Computed values

1. gaseous Pt(OAc), name: (acetato)platinum: ωB97M-V//ωB97X-D3(BJ) (remark: spin-contaminated) energy change of the cation on relaxation from the neutral geometry -0.60 eV
2. gaseous RuO2Br, name: bromodioxoruthenium: ωB97M-V without VV10//ωB97X-D3(BJ) (remark: not checked against measurements) orientationally averaged static electronic polarizability 9.66 Å^3
3. reaction MoOF4(g) + 5/2 SiH(CH3)3(g) → Mo(s) + 2 SiF(CH3)3(g) + 1/2 SiF4(g) + CO(g) + 5/2 H2(g) + 1/2 CH4(g): RPBE//rev-vdW-DF2 (remark: this method missed its lab check, putting depositions too far uphill) reaction energy (electronic) -1.31 eV, Δ$_r$G at 200 °C, p$_i$ = 1 bar for every gas -3.31 eV, Δ$_r$G at 300 °C, p$_i$ = 1 bar for every gas -3.66 eV, Δ$_r$G at 400 °C, p$_i$ = 1 bar for every gas -4.01 eV
4. DEA reaction of an isolated Al(NCO) molecule yielding Al⁻ and neutral NCO: PBE0-D3(BJ)//ωB97X-D3(BJ) (remark: not checked against measurements) reaction threshold energy from thermochemistry at 0 K 4.68 eV
5. β-Si3N4(0001) with 6.0 F and 6.0 NH per nm², band of the bend of NH bonded to two Si (mixed with the antisymmetric Si-N stretch of NH bonded to two Si; 9 modes per cell), in-plane cell area of 1.5 nm²: rev-vdW-DF2 (remark: such values missed their lab check in r2SCAN+rVV10) intensity-weighted centroid of the harmonic frequencies 1155 1/cm
6. Ti(CH$_3$)Cl$_3$(ads) → Ti(CH$_3$)Cl$_2$(ads) + Cl(ads) on Al-terminated γ-TiAl(110): RPBE//rev-vdW-DF2 (remark: this method puts whole depositions too far uphill; may include the slab's own magnetism) ΔE$_r$ (each adsorbed species calculated separately) 0.33 eV
7. gas-phase dissociation AlCl2(StBu) → AlCl(StBu) + Cl: r2SCAN-D4//ωB97X-D3(BJ) (remark: not checked against measurements) ΔE$_{diss}$(0 K) 4.90 eV
8. Cl substituting for Al at the coincidence interface of Al-terminated θ-CuAl2(001) with Ti(0001), 1 solute per 1.08 nm², 3:15 surface unit cell match, twist angle 15°, Ti strain 0.1% and -3.6%: RPBE (remark: the same calculation in r2SCAN missed its lab check; an idealized interface, with no sites tried inside the Ti; the partner has distorted; the interface was relaxed in a higher electronic state; the conductor would break within itself first) Rice-Wang change in work of separation per solute atom, solute on the Ti fracture surface (negative if embrittling) -2.42 eV
9. polar orthorhombic (Pca21) ZrO$_2$ with Mg on 3.12% of the cation sites and compensating vacancies on 1.56% of the O sites, (001) film, in-plane biaxial strain +3%, a single quasi-random Zr$_{31}$MgO$_{63}$ configuration: r²SCAN (remark: not checked against measurements) a 5.435 Å, cell length b 5.222 Å, c-axis length 5.036 Å
10. water-induced Si–Si bond scission in the Si(SiH$_3$)F$_2$-SiH$_3$ cluster model of silicon in aqueous solution, +3 explicit H2O, pure H2O, associative: B3LYP-D4/C-PCM (remark: this method missed its lab check) free energy rise between the two structures that determine the ωB97M-V barrier (25 °C) 95.8 kJ mol⁻¹
11. Sn (single atom) / free-standing pristine 1L 1T-TiS$_2$: r2SCAN+rVV10 (remark: not checked against measurements) activation energy for penetration of the sheet from the site where it lands 4.47 eV
12. amorphous InGaZnO_x (In/Ga/Zn molar ratio 2/1/2), Ga atom (bonded to 6 O at 1.89 to 2.10 Å), pristine structure from quench run 4: HSE06 on r2SCAN geometries (remark: such values missed their lab check; a learned potential made the glass; the sign means little, as η is near 1) NQCC C_Q for Ga-71 14.7 MHz